formula; symmetry; case; functional; remark; result
interstitial H in amorphous Ga-Zn oxide (Ga:Zn = 5:1); -; 174-atom sample no. 5; HSE06 (relaxed in HSE06) + transition-state theory with r2SCAN prefactors; "a learned potential made the glass; the activation energy is too high, to judge by measurements"; "log10 of the effective defect diffusivity in cm²/s at 100 °C, Fermi level at the conduction band minimum, including trapping at charge -1 -17.6; log10 of the effective defect diffusivity in cm²/s at 200 °C, Fermi level at the conduction band minimum, including trapping at charge -1 -14.3; log10 of the effective defect diffusivity in cm²/s at 300 °C, Fermi level at the conduction band minimum, including trapping at charge -1 -12.1; log10 of the effective defect diffusivity in cm²/s at 400 °C, Fermi level at the conduction band minimum, including trapping at charge -1 -10.6"
α-quartz silicon dioxide; P3221; scandium replacing silicon (Sc(Si)), charge 0, spin 1/2, about C1 symmetry, nucleus: O with 1 Si at 1.67 Å and 1 Sc at 2.11 Å, with the most spin; HSE06; HSE06, which gave the structure, may spread the hole too far; "oxygen-17 hyperfine interaction tensor eigenvalue closest to zero 78.5 MHz; ¹⁷O principal hyperfine coupling constant (middle by magnitude) 79.6 MHz; largest-magnitude principal value of the ¹⁷O hyperfine tensor -289 MHz; core-polarisation term of the isotropic ¹⁷O HFCC 103 MHz"
Ge(111) with a single hydrogen atom chemisorbed on each first-layer germanium atom; -; etch step (*Ge)3GeF + HF(g) + H2O(g) → (*Ge)2GeF2 + *GeH + H2O(g) (HF breaking the Ge-Ge back bond, with H2O as the proton's relay), cell area 1.25 nm²; HSE06-D3(BJ)//r2SCAN+rVV10; r2SCAN+rVV10 missed its lab check on barriers; "E(TS) − E(adsorbed reactants) 2.55 eV; E(TS) − E(separated reactants) 1.65 eV; reverse barrier height measured from the adsorbed product state 1.48 eV"
surface reaction Ir(cyclo[CCHCHCHCH])_ads → Ir_ads + cyclo[CCHCHCHCH]_ads on Ir(211); -; -; optB88-vdW//rev-vdW-DF2; the same calculation in rev-vdW-DF2 missed its lab check; energy barrier for the surface reaction from the adsorbed initial state 1.32 eV
free pair of neutral tin and tantalum atoms; -; lowest state found, referenced to the free atoms; scalar-relativistic ωB97M-V; "not checked against measurements; lacks spin-orbit coupling, which matters here"; "V(r = 1.1 Å) 180.7 eV; V(r = 1.2 Å) 119.1 eV; V(r = 1.3 Å) 78.57 eV; V(r = 1.4 Å) 51.95 eV; V(r = 1.5 Å) 34.39 eV; V(r = 1.6 Å) 22.61 eV"
amorphous Cu50Ta50 with one Cu atom replaced by Ti; -; avg. over sites; PBEsol on r2SCAN geometries; "not checked against measurements; a learned potential made the glass; only 2 sites gave a value"; ΔE_sub, reference: bulk Ti, bulk Cu 0.17 eV
amorphous Al2O3 between TiN(001) electrodes with 5.2 more O per nm²; -; "O atom (bonded to 3 Al at 1.91 to 2.00 Å and 1 Ti at 2.04 Å; 2.0 Å into the amorphous Al2O3 from the electrode's outer plane) in a stack"; r2SCAN ΔSCF; "atoms' shifts narrowly missed their lab check; one small model of the interface; the stack has a lower, rebuilt form; the shift's zero is unsure by a few tenths of an eV"; E_B − ⟨E_B⟩ for O 1s (average taken in amorphous Al2O3, 3–5.5 Å from the metal) 0.04 eV
dissociation of adsorbed CH2CCHC into adsorbed CH2CCC and H on the Co/Si-terminated CoSi(100) surface; -; -; r2SCAN+rVV10//rev-vdW-DF2; "not checked against measurements; the slab's lower magnetic state isn't used"; reaction energy relative to isolated adsorbed species, without coadsorbate interactions 0.57 eV
amorphous MoO3 with 4.1 × 10¹⁴ OH/cm² (model of Mo native oxide); -; reaction O-H* + Hf(OiPr)4 → O-Hf(OiPr)3* + iPrOH (Hf(OiPr)4 = tetraisopropoxohafnium), at a gas pressure of 10 Pa, in a 1.46 nm² simulation cell; transition-state theory on r2SCAN+rVV10; "this method missed its lab check on sticking probabilities; an upper limit; no saddle was found; one patch of a glass that a learned potential made; with estimated vibrations"; log10 of the reactive sticking coefficient at 250 °C 0.0
free pair of neutral aluminum and bromine atoms; -; lowest state found, referenced to the free atoms; scalar-relativistic LDA; not checked against measurements; "V(r = 1.1 Å) 54.93 eV; V(r = 1.2 Å) 36.23 eV; V(r = 1.3 Å) 22.87 eV; V(r = 1.4 Å) 13.42 eV; V(r = 1.5 Å) 6.860 eV; V(r = 1.6 Å) 2.393 eV"
the gas-phase dissociative ionization e⁻ + Mg(NCO)2 → Mg(NCO) + NCO⁺ + 2 e⁻; -; -; B2GP-PLYP-D3(BJ)//ωB97X-D3(BJ); not checked against measurements; 0 K thermochemical threshold energy 16.53 eV
DEZn adsorbed on clean Ti(0001); -; adsorbed as the whole molecule, 0.84 per square nanometre; r2SCAN+rVV10; "the slab's magnetism is unchecked; the slab's magnetism is probably much exaggerated; at best metastable, as a reacted form is lower in r2SCAN+rVV10"; "deformation energy of the substrate 0.83 eV; adsorbate deformation energy 1.31 eV; adsorbate-surface interaction energy relative to the deformed fragments -4.03 eV; nonlocal dispersion contribution to the adsorption energy -0.46 eV"
N at the Rh(111)/TaN(0001) coincidence interface with Ta-terminated WC-type TaN; -; most energetically favourable site, 1 impurity atom per 1.00 nm², cell matching 16:13, misorientation 13.9°, strain on TaN 1.5%/1.5%; r2SCAN; an idealized interface, with no sites tried inside the TaN; "nearest Ta neighbour distance from the N solute 2.05 Å; nearest Rh neighbour distance from the N solute 2.25 Å; QTAIM charge of the N solute -1.45 e; Voronoi cell volume of the N solute 10.4 Å³"
electron-impact ion-pair formation from gas-phase Co(SiCl3)(CO)3 producing Co(SiCl3)(CO)2⁻ and CO⁺; -; -; PBE0-D3(BJ)//ωB97X-D3(BJ); "not checked against measurements; the double hybrid and the other functionals disagree"; 0 K thermochemical threshold energy 12.71 eV
the gas-phase reaction CdBr → Cd + Br; -; -; a collision-limit estimate on ωB97M-V//PBE0-D3(BJ); not checked against measurements; "upper-bound log10 k(p→∞) at 200 °C, with k in s⁻¹ -2.4; upper-bound log10 k(p→∞) at 300 °C, with k in s⁻¹ 0.4; upper-bound log10 k(p→∞) at 400 °C, with k in s⁻¹ 2.4"
Si (silicon); -; manganese interstitial (Mn(i)), charge +1, spin 2, about C3v symmetry, nucleus: Mn with 10 Si at 2.40 to 2.78 Å, part of the defect and with the most spin; PBEsol on HSE06 geometries; "transition-metal guests' couplings missed their lab check; the orbital term is left out, and may be large"; "isotropic ⁵⁵Mn HFC a_iso -79.2 MHz; dipolar part T of the ⁵⁵Mn hyperfine interaction (A∥ = a_iso + 2T) -10.5 MHz"